Calculated properties

HfZr3N2 (Cmmm), Sn substituting for Hf, 1 in 4 | DFT-r2SCAN | density of states within about 0.4 eV of the Fermi level: 0.445 states/eV per atom
(001) Sr3In2P4 surface (Pnnm, #58), 8.6 Å film | SevenNet-l3i5 (machine-learned potential) | surface energy: 0.72 J/m²
ordered Sn0.25Ge0.75Se0.25Te0.75 (R3m, #160), neutral vacant Te site (next to 6 Ge), 32-atom cell | sX-LDA | computed widest gap near the Fermi level: 0.486 eV | computed gap between filled and empty levels: 0.486 eV
ordered Hg0.25Zn0.75S (Pmn21, #31), B dopant on a Zn site (site 1 of 2), 8.33% B | DFT-r2SCAN | lattice constant a: 7.853 Å | lattice constant b: 6.620 Å | lattice constant c: 6.332 Å | mean distance from the doped site to its 4 nearest neighbours: 1.970 Å | change in volume per atom: -2.006 %
Rh6PtGa (C2/m, #12), neutral Pt-on-Rh antisite (next to 3 Ga, 1 Pt and 8 Rh), 32-atom cell | r²SCAN+D3(BJ)-ATM | density of states within about 0.4 eV of the Fermi level: 1.158 states/eV per atom
CuBiHfS4 (Imma, #74), Ti dopant on a Hf site, 1 in 4 | HISS | computed widest gap near the Fermi level: 1.204 eV | computed gap between filled and empty levels: 1.204 eV
MgSc3Ni8 (Cm, #8), Pd dopant on a Ni site (site 1 of 4), 1 in 24 | DFT-HSE06 | substitution energy: -0.64 eV
CaInN, (100)-oriented film, about 11 Å thick (on the ordered crystal's own axes), with Ag for the outermost In | HISS | work function: 3.56 eV
La3Rh2AgIn3 (P-62m), (10-10) surface, 6.5 Å film | DFT-HSE06 (remark: doubtful: it includes the strain energy of another functional's geometry) | surface energy: 1.01 J/m²
La4Ti3O12 (R-3), Ag substituting for Ti (site 2 of 2), 1 in 6 | r²SCAN+rVV10 | net spin moment of the cell: 1 μB | largest spin moment on one atom: 0.568 μB
lithium niobate-type ZnGeO3, Ga dopant on a Ge site, 1 in 8 | DFT-r2SCAN | lattice constant a: 5.017 Å | lattice constant c: 13.16 Å | mean distance from the doped site to its 6 nearest neighbours: 1.985 Å | change in volume per atom: 0.858 %
(010) TiPd surface (P21/m, #11), 13.6 Å film | DFT-HSE06 (remark: doubtful: it includes the strain energy of another functional's geometry) | surface energy: 1.91 J/m²